DFT results

With r2SCAN, we obtain for CrRaTeO₆ (C2) an effective mass of electrons of 16.00 m₀.

Calculations on MnGe2Te2F2 (P-4m2) with r2SCAN yield a mean net atomic charge of Mn from Bader analysis of 0.92 e, a mean net atomic charge of Ge from Bader analysis of 1.11 e, a mean net atomic charge of Te from Bader analysis of -0.79 e and a mean net atomic charge of F from Bader analysis of -0.78 e.

Calculations on chromic fluoride (CrF₃) (Pm3̄m) with HSE06 yield a theoretical energy gap of 5.03 eV.

With r2SCAN, we obtain for Tl₉Pd₁₃ (P3̄m1) a real part of the dielectric function at 633 nm of -8.1 and an optical dielectric constant (imaginary part, 633 nm) of 17.

With r2SCAN, we obtain for RuMn₃S₆ (R3̄) a plasma energy ħω_p of 1.94 eV, an rms Fermi velocity ⟨v_F²⟩^(1/2) of 2.66 ×10⁵ m/s, a ρ0 × λ of 37.2 ×10⁻¹⁶ Ω m², an ωp,min of 1.81 eV, a maximum Drude plasma frequency of 2.16 eV and a ρ0λ along the best axis of 30.4 ×10⁻¹⁶ Ω m².

Calculations on AlHSe (Pnnm) with r2SCAN+rVV10 shifted to the HSE06 gap yield a real part of the refractive index for E ∥ a at 589 nm of 2.24, a refractive index at 589 nm for light polarized along b of 2.20 and a refractive index n in the crystallographic c direction at λ = 589 nm of 2.32.

Calculations on Mo₂VNb (Pmma) with r2SCAN yield a shortest V–Mo distance of 2.60 angstrom and a shortest Nb–Mo distance of 2.73 angstrom.

Calculations on Cu₂Ni₉Mn (P4/mmm) with r2SCAN yield a theoretical energy gap of 0.00 eV.